First-principles data

| compound | symmetry | system | functional | result |
|---|---|---|---|---|
| MgFe2SnO6 | R3, no. 146 | - | RPBE | theoretical largest Eg near the Fermi energy 0.873 eV; theoretical energy of the lowest unoccupied state relative to the highest occupied state 0.873 eV |
| B11 TiAg | P4/nmm | Hf substituting for Ti, 12.5% Hf | PBEsol | density of electronic states g(E) within roughly 0.4 eV on either side of the Fermi level 0.559 states/eV per atom |
| RuCoSi4 | C2/m | - | PBEsol | lowest zone-center optical phonon frequency (negative if imaginary) 124.3 cm^-1 |
| ordered AlSe0.5S0.5 | R3m, no. 160 | two-dimensional (2D) nanosheet, 1-layer slab | CHGNet 0.3.0+D3(BJ) (machine-learned potential) | cleavage energy 0.59 J m-2 |